DFT results

Crystal  Symmetry  Method  Electrons per atom (filled shells, Hf 5d)  Band centre from the Fermi level (filled shells, Hf 5d) [eV]  Electrons per atom (filled shells, Sb 5s)  Band centre from the Fermi level (filled shells, Sb 5s) [eV]  Electrons per atom (filled shells, Sb 5p)  Band centre from the Fermi level (filled shells, Sb 5p) [eV]
hafnium antimonide HfSb  Cmcm  DFT (r2SCAN)  3.2  -2.09  1.5  -9.76  3.5  -3.21